Calculated properties

- amorphous In-Ga-Zn oxide (In:Ga:Zn = 3:2:1), In atom (with a share of the trapped electrons; neighbours O at 2.04, 2.08, 2.18 and 2.24 Å; H at 2.27 Å; nearest metal In at 2.97 Å; 2.27 Å from the defect) at an O vacancy holding one H (charge -1; as H on metal; the missing O was bonded to 1 In, 2 Ga and 1 Zn; nearest metals Ga at 1.8 Å, Ga at 2.2 Å, In at 2.5 Å, Ga at 3.0 Å and Zn at 3.2 Å): LAK on r²SCAN geometries (remark: such values missed their lab check, which had only other elements; a learned potential made the glass; it may ionize in a larger cell; metals trap two of the electrons, and in HSE06 such forms are almost never as stable as charge +1; includes a lasting rearrangement of the glass; the sign means little, as η is near 1) C_Q(¹¹⁵In) -330 MHz, ηQ 0.92
- amorphous In-Ga-Zn-O (In:Ga:Zn = 1:3:6), O atom (bonded to 1 Ga and 3 Zn; 3.40 Å from the defect) at an O vacancy holding one H (charge -1; as H on metal; the missing O was bonded to 1 Ga and 2 Zn; nearest metals Ga at 1.8 Å, Zn at 1.9 Å, Zn at 2.5 Å, Ga at 2.9 Å and Zn at 3.4 Å): LAK on r²SCAN geometries (remark: such values missed their lab check; a learned potential made the glass; it may ionize in a larger cell; metals trap two of the electrons, and in HSE06 such forms are almost never as stable as charge +1) ¹⁷O C_Q 5.20 MHz
- reaction Ru(Me-amd)2* → Ru(CH3NC(CH3)NCH2)(Me-amd)* + H* on Al/Ru-terminated RuAl(110), Me-amd: N,N'-dimethylacetamidinate: optB88-vdW//rev-vdW-DF2 (remark: the same calculation in rev-vdW-DF2 missed its lab check) activation energy from the adsorbed reactant 0.70 eV
- SiH₄* → SiH₃* + H* on NiSi₂(111), Si-terminated, 1.7 PF₃ nm⁻² precoverage, surface cell area 1.15 nm²: RPBE//rev-vdW-DF2 Ea,app (from the gas-phase reactant) 0.97 eV, ETS(covered) − ETS(clean), both relative to the gas phase -0.08 eV
- Si(100)-(2×1), with one Cl on each dimer atom, then modified (Cl replaced by F: 0.8 per nm²), recoil ejection of SiF from the surface, kick along the outward normal to the group SiF as a whole, which has 3 Si-Si bonds to the surface and whose Si lies 1.95 Å below the highest atom, 1.18 nm² cell at 0 K: DFT (r2SCAN) mean length of its Si-Si bonds to the surface before the kick 2.37 Å, intragroup Si-F bond length before the kick 1.61 Å, sum of Bader charges over the group's atoms prior to recoil -0.02 e
- amorphous In-Ga-Zn-O (In:Ga:Zn = 1:4:1), O atom (bonded to 2 Ga and 1 Zn; 3.31 Å from the defect) at an O vacancy holding two H (charge +2; as one H on metal and a hydroxyl; the missing O was bonded to 3 Ga; nearest metals Ga at 1.5 Å, Zn at 2.9 Å, Ga at 3.0 Å, Ga at 3.0 Å and Ga at 3.0 Å): HSE06 on r²SCAN geometries (remark: such values missed their lab check; a learned potential made the glass; includes a lasting rearrangement of the glass) ¹⁷O C_Q 5.66 MHz
- the reaction SiH2I* → SiH2* + I* on Si-terminated ZrSi2(021) (axes c < a < b): RPBE//rev-vdW-DF2 (remark: not checked against measurements; a pose with a barely broken bond is lower) reaction energy with each species adsorbed separately -0.60 eV
- clean c-TaN(100) with a distorted structure, C atom (bonded to 3 H and Ga) of intact adsorbed GaMe3, surface concentration Γ = 0.65 nm⁻²: r²SCAN+rVV10 (remark: the thin slab distorts; the surface is metastable, as it has a lower form) C–H bond length 1.09 Å, C–Ga bond length 1.98 Å, z coordinate relative to the highest non-hydrogen atom of the slab without adsorbate 2.5 Å
- NbSi2 [P6222], Ta migration by the vacancy mechanism, on Nb's site, paired with a vacancy of Nb, rich limits set by the pure elements or spontaneous vacancies, ignoring other compounds: RPBE on r²SCAN geometries (remark: the same calculation in r2SCAN missed its lab check; an upper bound; diffusion in real samples may be far faster) activation energy for diffusion including vacancy formation in the niobium-rich limit 8.33 eV, activation energy for diffusion including vacancy formation in the silicon-rich limit 6.75 eV
- initially bare Ru(10-10), after adsorbing 17.4 Cl per nm², 0.92 nm² cell: RPBE//r²SCAN+rVV10 (remark: a rebuilt layer, which a real surface needn't reach; its electronic state is in doubt; r2SCAN+rVV10 missed its lab check on level shifts; r2SCAN+rVV10's magnetism here may be an artefact) Φ 6.35 eV, work-function difference, modified minus unmodified surface 1.78 eV
- short-circuited TiN(111)/Hf₀.₅Zr₀.₅O₂(001)/TiN(111) capacitor with a polar Pca2_1 film and Ti-terminated electrodes, 8 cation planes thick, ordered alloy, rock-salt TiN strained to the film, abrupt single-domain model, polarization relative to cubic fluorite, W in place of the metal of the electrode's first plane at the top interface, polarized toward the top interface: spin-polarized r²SCAN+rVV10 on geometries relaxed without spin (remark: the same calculation in HSE06 missed its lab check) Φn (P pointing away from the interface) 0.94 eV, Φn (P pointing toward the interface) 1.60 eV, p-type SBH (polarization away from the interface) 3.67 eV, Φp (P pointing toward the interface) 3.01 eV
- cubic yttrium oxide [Ia3̄, #206], cobalt at the yttrium position (CoY), Y site type: 6 × O at mean 2.28 Å, spin polarization 3 μB at q = -1 and 2 μB at q = -2, metastable minimum used for q = -1: hybrid DFT (HSE06) (remark: such energies were too low in their lab check) vertical photoionisation energy for electron release from charge state -2 2.19 eV
- rocksalt magnesium oxide, lithium at the magnesium position paired with nitrogen at the oxygen position (LiMg–NO), charge -1, spin 1/2, about C4v symmetry, nucleus: Mg with 5 O at 2.08 to 2.15 Å and 1 N at 2.10 Å, 2.1 Å from the atom with the most spin, mean of 4 alike: hybrid DFT (HSE06) (remark: the isotropic part lacks core polarization) A_iso(²⁵Mg) 3.70 MHz, axial component b of the ²⁵Mg hyperfine tensor (A∥ = A_iso + 2b) -0.20 MHz
- substitutional phosphorus on an molybdenum site in a-MoN, mean of the per-site values: PBEsol on r²SCAN geometries (remark: not checked against measurements; a learned potential made the glass) formation energy of the substitutional atom, bulk P and Mo references 1.51 eV
- *COOH → *CO₂ + *H over Ir(100): optB88-vdW//rev-vdW-DF2 (remark: the same calculation in rev-vdW-DF2 missed its lab check) activation energy from the adsorbed reactant 1.09 eV
- C [Fd-3m], Ni on C's site, charge +2, no free-carrier scattering, 1e20 defects/cm³: PBEsol (partly with r²SCAN force constants) + T-matrix and Boltzmann transport (remark: the same calculation in r2SCAN missed its lab check on dopants that give free carriers; from a small supercell, whose images affect the defect strongly) reduction in lattice thermal conductivity at 300 K 74 %, thermal resistivity increment ΔW (300 K) 1.2 m K/kW
- bilayer of α-In2Se3-type In2S3 (fourfold side down) on α-In2Se3-type In2S3 (fourfold side up) midway between AcBbA BcCaB and AcBbA CaAbC stacking, P = 2 GPa along the layer normal, ABC notation starting at the bottom, uppercase for anion sites: rev-vdW-DF2 (remark: not checked against measurements; a layer's own planes slip at some shifts, so it may keep its form only by symmetry) energy (enthalpy) relative to AcBbA BcCaB stacking 41.99 meV per unit cell, vertical distance between the nearest atomic planes of adjacent layers 2.806 Å
- hydroxylated monoclinic HfO₂(1̄11) surface (2.3 terminal OH/nm², 2.3 bridging OH/nm²), Co atom (bonded to 5 C and Co; one of 2 alike) of intact adsorbed dicobalt hexacarbonyl tert-butylacetylene, surface concentration Γ = 0.76 nm⁻²: r²SCAN ΔSCF on r²SCAN+rVV10 geometries (remark: its lab check passed, but had no case like this; its calibration, in a metal, may not carry over; less sure, as electrons probably drifted into a level that the hole pulls down; less sure for a transition metal in a compound) EB(Co 2p3/2) (adsorbate-free surface E_vac = 0, calibrated to one experimental line) 786.60 eV
- HCOOH* + Cl* → HCOO* + HCl* on Rh(100): RPBE//rev-vdW-DF2 (remark: freeing the products takes more than this barrier; probably too high; no saddle, and the path may rise further; a reactant or product has no intact minimum) energy of the highest point on the proposed path relative to the reactants adsorbed separately 0.96 eV
- fluorinated m-ZrO₂(1̄11) with 18.0 F/nm², reaction Zr(SCH3)3* + F* → Zr vacancy + ZrF(SCH3)3(g) at a top Zr atom (originally bonded to 6 F; already out on the surface, 6.4 Å from its lattice site), on a reconstructed surface, cell area 1.33 nm²: r²SCAN+rVV10 (remark: not checked against measurements; a state may be metastable; includes a rearrangement of the surface; the surface has many rebuilt forms, and lower ones may exist; the surface is metastable, as it has a lower form) E_des of the etch product 3.56 eV
- the reaction MoO2I2* + H* → MoO2I* + HI* on Mo(111): r²SCAN+rVV10//rev-vdW-DF2 (remark: the same calculation in rev-vdW-DF2 missed its lab check; a bond is so stretched that an adsorbate may be little more than its pieces; no saddle, and the path may rise further; the top lies below the separated reactants or products) energy of the highest point on the proposed path relative to the reactants adsorbed separately 2.32 eV
- gaseous HfCl2(NMe2)2, name: dichlorobis(dimethylamido)hafnium: G0W0@ωB97X-D3(BJ)//ωB97X-D3(BJ) (remark: not checked against measurements) ionisation energy of occupied level 1, counted from the highest, degenerate levels grouped 8.9 eV, ionisation energy of occupied level 2, counted from the highest, degenerate levels grouped 9.1 eV, ionisation energy of occupied level 3, counted from the highest, degenerate levels grouped 11.3 eV, ionisation energy of occupied level 4, counted from the highest, degenerate levels grouped 11.3 eV, ionisation energy of occupied level 5, counted from the highest, degenerate levels grouped 11.6 eV, ionisation energy of occupied level 6, counted from the highest, degenerate levels grouped 11.6 eV
- reaction MoBr₄* + SiI₃* → MoBr₃* + SiBrI₃* on tetragonal MoSi₂(110) with a mixed Mo/Si termination: harmonic transition-state theory on r²SCAN+rVV10//rev-vdW-DF2 (remark: the same calculation in rev-vdW-DF2 missed its lab check on barriers) common logarithm of the rate constant of the forward reaction in s⁻¹ per site, at 200 °C and unit coverages 0.1, common logarithm of the rate constant of the forward reaction in s⁻¹ per site, at 300 °C and unit coverages 2.5, common logarithm of the rate constant of the forward reaction in s⁻¹ per site, at 400 °C and unit coverages 4.2, log10(k_rev/s⁻¹) at 300 °C, per site at unit coverages 13.1
- Ruddlesden-Popper Sr4Ti3O10 with 1 Ca for Sr in 2 formula units, stress-free, space group P1, the ideal Ruddlesden-Popper cell's axes a ≤ b, single domain at 0 K and fixed strain: DFT (LDA) (remark: the same calculation in r2SCAN+rVV10 missed its lab check; the cell is polar, so this may be a frozen ferroelectric's response) static relative permittivity εr (lowest principal value) 37.2, intermediate principal static dielectric constant 125, largest principal component of the total (electronic + ionic) static dielectric tensor 169